Crystal  Symmetry  Theory  Total magnetic moment per atom [μB per atom]
MnFeSbO6  P21/c  r²SCAN+U  0.00
CaMnO(SeO3)  P2_1/c, monoclinic  r²SCAN+U  0.00